r²SCAN gives a (101) slab of monoclinic SrCu3Si2 in #12 a surface energy σ of 1.03 J m⁻². r2SCAN+rVV10 predicts that a (114) slab of tetragonal AgGaSnS4 in #82 has a surface energy σ of 0.69 J m⁻². r2SCAN+rVV10 predicts that a (001) slab of orthorhombic Y4O4S3 in #38 has a surface energy σ of 1.21 J m⁻². r²SCAN gives the (0001) surface of Nb3Mo13 in R-3m a surface energy σ of 3.22 J m⁻². r2SCAN+rVV10 predicts that a (301) slab of cubic NaCd3 in #225 has a surface energy σ of 0.63 J m⁻². r²SCAN predicts that a (101) slab of monoclinic Ti3Nb2C4 in #12 has a surface energy σ of 2.18 J m⁻². r2SCAN+rVV10 gives a (001) slab of monoclinic Cu2MgSiSeS3 in #8 (remark: may be polar) a surface energy σ of 1.24 J m⁻². r²SCAN gives a (001) slab of Rh2O3(II)-type gallium oxide a surface energy σ of 1.45 J m⁻². r²SCAN predicts that a (111) slab of tetragonal LiNi4Zn8 in #139 (without spin polarization) has a surface energy σ of 1.45 J m⁻². r²SCAN gives a (110) slab of monoclinic BiO2 (bismuth dioxide) in #15 a surface energy σ of 0.65 J m⁻². r²SCAN gives a (001) slab of orthorhombic Sr5Al6O14 in #36 (remark: may be polar) a surface energy σ of 1.25 J m⁻². r²SCAN predicts that a (110) slab of orthorhombic ScFe4Si2 in #58 has a surface energy σ of 2.12 J m⁻². r²SCAN predicts that a (10-13) slab of hexagonal Ni2TiSi in #194 (without spin polarization) has a surface energy σ of 2.40 J m⁻². r²SCAN predicts that the (210) surface of Zr10NiSnSb4 in I422 (no spin) has a surface energy σ of 1.61 J m⁻². r²SCAN gives the (0001) surface of HfGe2 in P6222 a surface energy σ of 1.68 J m⁻². r²SCAN gives the (221) surface of Fe3Co in P4/mmm a surface energy σ of 2.80 J m⁻².